We ran PET-OMat-S (machine-learned potential) on NaInMoF<sub>6</sub> (space group P312, trigonal) and found that its C11 is 40.11 GPa, its C12 is 20.46 GPa, its C13 is 14.24 GPa, its C33 is 20.27 GPa and its C44 is -2.12 GPa.

We ran HSE06 on ordered Zr<sub>0.75</sub>Ti<sub>0.25</sub>O<sub>2</sub> (space group I-42m, tetragonal) (+1.6% biaxial strain in the (001) plane) (remark: doubtful) and found that its conduction-band effective mass is 1.50 mₑ.

We ran rev-vdW-DF2 on Al<sub>3</sub>Ga<sub>4</sub>N<sub>4</sub>P<sub>3</sub> (space group Imm2, orthorhombic) (+4.5% uniaxial strain along [010]) and found that its average volume per atom is 15.1 A^3/atom.

We ran PBEsol on BaSbH (space group P1, triclinic) (-1.5% biaxial strain in the (010) plane) and found that its longest Sb–X distance (X = first-shell neighbor) is 2.917 angstrom and its strain perpendicular to the (010) plane is 1.197 %.

We ran HSE06 on Au3InSn3 (space group R-3) and found that its formation energy is -0.04 eV atom⁻¹.

When C<sub>8</sub>H<sub>6</sub>N<sub>2</sub>O<sub>2</sub>Se<sub>4</sub> (space group P-1, triclinic) (+0.8% biaxial strain in the (100) plane) is calculated with PET-OMAD-S+D3(BJ) (machine-learned potential), the average volume per atom is 11.9 A^3/atom.

When MgWSe4 (space group P2/c) is calculated with PET-OMAD-S (machine-learned potential), the lowest Γ-point phonon frequency excluding acoustic modes (imaginary reported as negative) is 34.02 cm⁻¹.

When C<sub>9</sub>H<sub>4</sub>Cl<sub>3</sub>IO (space group P-1, triclinic) is calculated with r²SCAN+D3(BJ), the longest Cl–X distance (X = first-shell neighbor) is 1.729 angstrom.